compound & symmetry & system & theory & remark & substitution energy E$_{sub}$ [eV] \\
\hline
Ir1 Rh4 & R$\bar{3}$m & Co replacing Rh (CoRh) (next to 3 Ir and 9 Rh), 1 in every 28 substituted & r2SCAN & - & 0.2 \\
ordered SnS$_{1.25}$Se$_{0.25}$Te$_{0.5}$ & Pm & As replacing S (AsS) (site 5 of 5), 1 in every 10 substituted & HSE06+D3(BJ) & - & 1.1 \\
Ga4 N1 P3 & R3m & Sb replacing P (SbP) (site 2 of 3), 1 in every 12 substituted & r2SCAN & - & 1.8 \\
Ga2 In1 Y5 & Fmmm & Tl replacing In (TlIn), 1 in every 4 substituted & MS-B86bl & doubtful: it includes the strain energy of another functional's geometry & 0.0 \\
Hf3Ta2NbC6 & P3m1 & Sc substituting for Ta (site 1 of 2), 1 in 6 & HSE06 & doubtful: it includes the strain energy of another functional's geometry & -0.4 \\
Al1 Ca1 Ga3 & I4mm & Ge replacing Al (GeAl), 1 in every 9 substituted & r2SCAN & - & 0.2 \\
Cu1 La1 S2 & P2$_{1}$/c & As replacing S (AsS) (3-fold site), 1 in every 16 substituted & PBEsol & doubtful & 2.0 \\
BeCdSe2 & Pmn21 & Au substituting for Be, 1 in 8 & r2SCAN & - & 2.7 \\
ordered GeS$_{0.125}$Se$_{0.375}$Te$_{0.5}$ & Pm & As replacing Te (AsTe) (site 4 of 4), 1 in every 8 substituted & r2SCAN+rVV10 & - & 0.5 \\
Mo4 Nb1 & I4/m & Hf replacing Nb (HfNb), 1 in every 5 substituted & MS0 & doubtful: it includes the strain energy of another functional's geometry & 0.0 \\
LiO & P42/mnm & Na substituting for Li, 1 in 16 & PBEsol & - & 1.1 \\
copper germanium telluride & Cm & Pd replacing Cu (PdCu), 1 in every 10 substituted & r2SCAN & - & 0.1 \\
Ag3 Sn1 Sr2 Zn4 & C222 & Ni replacing Zn (NiZn) (site 1 of 3), 1 in every 12 substituted & PBEsol & - & 0.8 \\
Al1 Cd1 In1 Se4 & I$\bar{4}$ & P replacing Se (PSe), 1 in every 20 substituted & PET-OMat-S (machine-learned potential) & - & 1.8 \\
Ge2 Hf3 & P4/mbm & Fe replacing Ge (FeGe), 1 in every 12 substituted & PBEsol & - & 1.9 \\
Hf3 S1 Se3 Te2 & P3m1 & Sb replacing S (SbS), 1 in every 4 substituted & vdW-DF-cx & doubtful: it includes the strain energy of another functional's geometry & 2.9 \\
Au2 Ba1 Ga1 Si1 & Cmme & Ni replacing Au (NiAu) (4-fold site), 1 in every 12 substituted & PBEsol & - & 0.3 \\
MgY2ScC & P4/mmm & Hf substituting for Sc, 1 in 6 & MACE-MPA-0 (machine-learned potential) & - & 0.1 \\
Be1 Mg1 P4 Si2 & I$\bar{4}$ & Pb replacing Si (PbSi) (site 2 of 2), 1 in every 10 substituted & LDA & doubtful: it includes the strain energy of another functional's geometry & 1.3 \\
CuNiP & F-43m & Au substituting for Ni, 1 in 8 & PBEsol & - & 1.5 \\
indium antimonide-IV & Cmcm & Hf replacing In (HfIn) (site 1 of 2), 1 in every 12 substituted & WC & doubtful: it includes the strain energy of another functional's geometry & -0.1 \\
Cu8 Ga1 Y3 & Cm & Ag replacing Cu (AgCu) (site 2 of 4), 1 in every 24 substituted & HSE06 & doubtful: it includes the strain energy of another functional's geometry & 0.1 \\
ZnAl2Te4 & P-42m & Ni substituting for Al, 1 in 8 & PBEsol & doubtful & 2.1 \\
Al1 Ga5 Sb6 & Pmm2 & Pb replacing Al (PbAl), 1 in every 4 substituted & optB88-vdW & doubtful: it includes the strain energy of another functional's geometry & 1.1 \\
Au3 Cu2 Ge1 & P4/mmm & Sb replacing Ge (SbGe), 1 in every 4 substituted & r2SCAN & doubtful & 0.0 \\
scheelite-type YVO4 & I41/a & Lu substituting for Y, 1 in 8 & HSE06 & doubtful: it includes the strain energy of another functional's geometry & 0.4 \\
famatinite Cu$_{3}$SbS$_{4}$ & - & Bi replacing Sb (BiSb), 1 in every 4 substituted & r2SCAN & - & 0.2 \\
Cr3 Ga2 Mn1 & P4mm & Al replacing Ga (AlGa) (next to 6 Cr, 4 Ga and 4 Mn), 1 in every 8 substituted & r2SCAN+rVV10 & - & -0.3 \\
La2Sn2O7 & Fd-3m & Br substituting for O (next to 4 La), 1 in 28 & SevenNet-l3i5+D3(BJ) (machine-learned potential) & - & 6.5 \\
As1 Ca1 P1 Pd2 & I4mm & Si replacing As (SiAs), 1 in every 9 substituted & SevenNet-l3i5 (machine-learned potential) & - & -0.2 \\
N3 Sr2 Ta1 & C2/c & P replacing N (PN) (site 1 of 4), 1 in every 12 substituted & MACE-MPA-0 (machine-learned potential) & - & 1.5 \\
BaLaTi2O5 & P4/mmm & Ca substituting for Ba, 1 in 4 & r2SCAN & - & 0.5 \\